Calculated properties

Q: What does r2SCAN+rVV10 with HSE06 band edges give for Va_Br in barium thorium bromide (BaThBr6) (Pmma, #51) (Wyck. 2f, x/a = 0.25, y/b = 0.5, z/c = 0.04) (remark: further charges may be stable)?
A: The transition level ε(+/0) measured from the VBM is 3.23 eV and the donor ionization energy (+/0) is 0.77 eV.